DFT results

[r²SCAN] W2N3 in P63/mmc, As substituting for N (3-fold site), 1 in 24 (remark: doubtful: it includes the strain energy of another functional's geometry): substitution energy E_sub = -0.12 eV
[r²SCAN] monoclinic Li2 Na2 O3 S1 Zr1 in Cm: mean atomic volume = 13.4 Å³ per atom
[GGA-PBEsol] AgNiO2, (001) film, about 7 Å thick (on the ordered crystal's own axes), with Au for the outermost Ag: mean distance to the closest neighbouring atom = 1.899 Å, vertical distance between the top and bottom atoms = 5.835 Å, nearest-neighbour separation between a substitutional atom and the host film = 2.054 Å
[r²SCAN+rVV10] CuSnSb in P3m1 (remark: doubtful): modulus of rigidity (Hill average) = 15.30 GPa, modulus of elasticity (Hill average) = 40.31 GPa, polycrystalline Poisson's ratio ν (Hill average) = 0.317, longitudinal sound velocity v_l (polycrystalline) = 2.775 km s⁻¹, transverse sound velocity v_t of the polycrystalline aggregate = 1.436 km s⁻¹, Debye temperature from elastic constants = 169.1 K
[GGA-PBEsol] orthorhombic Ca5 Li1 Sn1 Zn5 in Imm2: calculated energy band gap = 0.00 eV
[GGA-PBEsol] rhombohedral B3 Ir3 Ni1 in R-3: elastic stiffness coefficient c33 = 330.0 GPa, elastic stiffness coefficient c44 = 103.8 GPa, polycrystalline Poisson's ratio ν (Hill average) = 0.365
[GGA-PBEsol] orthorhombic Pd3 Te2 in Cmcm, (100) face, 3.9 Å thin film: DOS within ~0.2 eV of E_F = 0.619 states/eV per atom
[GGA-PBEsol] Pt8Te in I4/mmm: DOS within ~0.4 eV of E_F = 0.926 states/eV per atom